{"formula": "CdHgZn2S4", "sg": "Cm", "case": "-0.75% uniaxial strain along [010]", "xc": "DFT-PBEsol", "remark": "doubtful", "low-frequency dielectric constant": 11.5}